First-principles data

## rhombohedral CuMoO2 [R-3m, #166]
r²SCANh results
volume per atom: 11 A^3/atom

## orthorhombic CoPtGa2O6 [Pcca, #54]
r²SCAN+U results
density: 7.79 g cm⁻³
energy relative to the most stable decomposition products: 25 meV/atom

## Mn2PdBi2 [P3m1]
r²SCAN+rVV10 results
largest atomic magnetic moment: 4.27 μ_B
saturation magnetisation μ_0M_s: 0.40 T
abs((N_↑ − N_↓)/(N_↑ + N_↓)) at E_F: 6 %
energetic preference for ferromagnetism over the lowest-lying alternative ordering: -9 meV per magnetic atom

## monoclinic U3N5 [C2/m, #12]
r²SCAN results
remark: the magnetic order is undecided
net spin moment: 0.4 Bohr magnetons per atom

## orthorhombic Cu5InSe4 [Pmc2_1, #26]
r²SCAN+rVV10 results
net spin moment: 0.0 Bohr magnetons per atom

## tetragonal LaTiBi [P4/nmm, #129], (0 0 1) facet
r²SCAN results
workfunction: 2.5 eV

## tetragonal ReFePt2 [I4/mmm, #139]
r²SCAN results
E_form: -0.1 eV/atom

## monoclinic KBa2SrCrTiRu2O12 [P2_1/m, #11]
HSE results
computed bandgap: 1.8 eV

## triclinic Sn2BiF [P-1, #2]
r²SCAN+rVV10 results
computed bandgap: 0.0 eV

## monoclinic SnMo3SiN5 [P2/m, #10]
r²SCAN+rVV10 results
volume per atom: 12 A^3/atom

## orthorhombic Ni3Si2 [Cmcm, #63]
r²SCAN results
net spin moment: 0.0 Bohr magnetons per atom

## monoclinic FeRuTcO6 [C2, #5]
r²SCAN+U results
net spin moment: 0.6 Bohr magnetons per atom